Computed values

Compound; System; Method; Remark; ⁶⁷Zn quadrupole coupling C_Q (eQV_zz/h) [MHz]; Asymmetry ηQ of the quadrupole coupling tensor
a-InGaZnO₄; Zn atom (bonded to 4 O at 1.93 to 2.01 Å), defect-free, melt-quenched sample 5; r²SCAN; "such values missed their lab check; a learned potential made the glass"; -8.3; 0.17